Computed values

With HSE12s, we obtain for Zr₃GeO₈ (I4̄2m, tetragonal) (under biaxial strain of -2% in the (110) plane) a calculated E_g^dir of 6.053 eV.
With BEEF-vdW, we obtain for Ag2Zn2AlGaTe6 (P1) a calculated E_g^dir of 0.187 eV.
Calculations on HgZn₅S₃Se₃ (P3m1, trigonal) with r²SCAN+D3(BJ) yield a calculated E_g^dir of 1.290 eV.
Calculations on Li3AgCl4 (R3m) (+2% biaxial strain in the (0001) plane, other dimensions held) with DD-PBE0 yield a calculated E_g^dir of 6.094 eV.
With HSE06 hybrid DFT, we obtain for Pb3ZnSTe3 (R3m) a calculated E_g^dir of 1.659 eV, a Hill-averaged shear modulus G_H of 3.83 GPa, a Hill-averaged Young's modulus of 10.96 GPa, a single-crystal elastic constant C11 of 36.46 GPa, a single-crystal elastic constant C12 of 17.99 GPa and a single-crystal elastic constant C13 of 19.71 GPa.
Calculations on CsNaS (P-6m2) with r2SCAN meta-GGA yield a calculated E_g^dir of 2.382 eV.
Calculations on CsKOsO₄ (I4̄, tetragonal) with DFT (PBEsol) yield a calculated E_g^dir of 1.540 eV.
With HSE06 hybrid DFT, we obtain for Sr2Ca2AsS2Cl (Imm2) a calculated E_g^dir of 1.935 eV.